Calculations on the reaction Hf(CH3O)(MeCp)(CH3)* → Hf(MeCp)(CH3)* + CH3O* on Hf/N-terminated HfN(100) with harmonic transition-state theory on optB88-vdW//rev-vdW-DF2 (remark: the same calculation in rev-vdW-DF2 missed its lab check on barriers) yield a 200 °C forward rate constant, log10(k/s⁻¹) of 0.9, a 300 °C forward rate constant, log10(k/s⁻¹) of 3.0, a 400 °C forward rate constant, log10(k/s⁻¹) of 4.4 and a log10 of the reverse rate constant in s⁻¹ at 300 °C, per site at unit coverages of 5.5.

Calculations on an O atom (bonded to 2 Ga and 1 Zn; 3.24 Å from the defect) at an O vacancy with one H 2.6 Å away (charge -1; as H on metal; the missing O was bonded to 3 Ga; the metals nearest to the vacant site are Ga at 1.4 Å, Ga at 1.6 Å, Ga at 2.2 Å, Ga at 3.4 Å and Zn at 3.4 Å) in amorphous Ga-Zn oxide (Ga:Zn = 2:1) with HSE06 on r²SCAN geometries (remark: such values missed their lab check; a learned potential made the glass; metals trap two of the electrons) yield a C_Q(¹⁷O) of 5.85 MHz.

With harmonic transition-state theory on RPBE//rev-vdW-DF2, we obtain for SiF2I2(ads) → SiFI2(ads) + F(ads) on HfSi(210) (Si termination, b < c < a setting) (remark: it probably has a faster way to split) a log10 of the reverse rate constant in s⁻¹ at 300 °C, per site at unit coverages of -2.8 and a reactive sticking coefficient at 300 °C (log10) of -4.6.

With RPBE, we obtain for a single W adatom on Mo(110) with 0.25 ML Ge substituted into the top layer (remark: the same calculation in r2SCAN+rVV10 missed its lab check on metal adatoms; the added element's arrangement is assumed) an energy of adsorption from the free atom (negative for stable adsorption) of -5.223 eV.

Calculations on the (Ge_La + N_O) complex in A-type La2O3 (charge +1, spin 1/2, on the O site with 4 La at a mean 2.39 Å, about C1 symmetry, nucleus: La with 6 O at 2.33 to 2.64 Å and 1 N at 3.26 Å, 3.26 Å from the atom with the most spin) with DD-PBE0 on HSE06 geometries (remark: this charge is never the stable one; the isotropic part lacks core polarization) yield a ¹³⁹La isotropic hyperfine coupling constant of -5.71 MHz and an axial component T of the ¹³⁹La A-tensor (A∥ = a_iso + 2T) of 0.88 MHz.

Calculations on an ordered monolayer of the phosphonic acid C6H7O3P (R-PO(OH)2 → RPO3* + H2, R = phenyl) on bare Ni(111) substrate (3.85 molecules per square nanometre, with 2 in the computational cell) with rev-vdW-DF2 (remark: this kind of calculation missed its lab check) yield a monolayer thickness (top atom of the uncoated surface to top atom of the molecules, excluding H) of 6.8 Å.

Calculations on the (Ag_Zn + Sn_Zn) complex in wurtzite ZnO in P63mc (charge +2, spin 1/2, about C1 symmetry, nucleus: Zn with 4 O at 1.96 to 1.98 Å, 3.44 Å from the atom with the most spin) with PBEsol on HSE06 geometries yield a ⁶⁷Zn quadrupolar coupling constant C_Q of 2.24 MHz and a Voronoi spin population of the atom of 0.009 electrons.

Calculations on Al migration along the Σ9 (221)[1-10] symmetrical tilt grain boundary in fcc Ir with r²SCAN (remark: this method missed its lab check) yield an E_m of the substitutional Al–Ir vacancy pair along [1-10] of 1.57 eV, an E_m of the substitutional Al–Ir vacancy pair along [11-4] of 1.84 eV, an Al interstitial(cy) migration barrier along [1-10] of 1.01 eV and an Al interstitial(cy) migration barrier along [11-4] of 3.34 eV.